Formula & Case & Theory & Remark & Result \\
\hline
gas-phase dissociation GeMe2(iPr)⁻ → GeMe(iPr) + CH3⁻ & - & ωB97M-V//ωB97X-D3(BJ) & not checked against measurements & dissociation energy at 0 K 3.33 eV \\
TiCl4 on a fluorinated bixbyite In2O3(111) slab with 3.4 F in bridging sites per nm² & 0.56 intact molecules per nm² & r2SCAN+rVV10 & not checked against measurements; a bond of the surface opens & adsorption energy (negative if bound) -2.18 eV \\